First-principles data

crystal, symmetry, system, theory, remark, highest Γ-point phonon frequency [cm⁻¹]
La2AlTe, Cmcm, cell parameters taken from La2InTe, r2SCAN meta-GGA, without LO-TO splitting, 246